Calculated properties

SnPbTe$_{2}$ (tin lead telluride) (space group P4/mmm, #123) was studied in r²SCAN, where its excess enthalpy over a mechanical mixture of Fm$\bar{3}$m PbTe and Fm$\bar{3}$m SnTe equals 7.185 meV/atom.